With PBEsol, we obtain for CoPt2Cu3 (space group Cmcm) a volume of 12.6 Å³ per atom. Calculations on SnSi2 (space group I41/amd) (+0.8% biaxial strain in the (110) plane) with HSE06 yield a computed smallest direct gap of 0.602 eV. With HSE12s, we obtain for VIr (space group C2/m) a computed band gap of 0.00 eV. Calculations on SiSSe (space group C2/m) (at 4 GPa) with PET-OMat-S+D3(BJ) (machine-learned potential) yield a lowest optical phonon at the zone centre (negative if imaginary) of 102.1 cm⁻¹. With PET-OMat-S (machine-learned potential), we obtain for Mn4TlAl (space group Cmmm) (remark: without LO-TO splitting) a highest zone-center phonon of 340 cm⁻¹. Calculations on CoIrAg (space group I4mm) (on the lattice of CoNiAg) with PET-OMat-S (machine-learned potential) yield a lowest optical phonon at the zone centre (negative if imaginary) of 124.7 cm⁻¹. With MACE-MPA-0 (machine-learned potential), we obtain for HfZr2O6 (space group Cm) (remark: without LO-TO splitting) a highest zone-center phonon of 717 cm⁻¹. With PBEsol, we obtain for In3Ga2Sb5 (space group R3m) a density of states within about 0.2 eV of the Fermi level of 0.041 states/eV per atom.